GGA-PBE run on Sn2SiHfO8 [Pmmm] (remark: doubtful: it includes the strain energy of another functional's geometry) finished: energy relative to the composition-weighted average of Sn3HfO8 and Si3HfO8 in their Pmmm forms = 86.97 meV atom⁻¹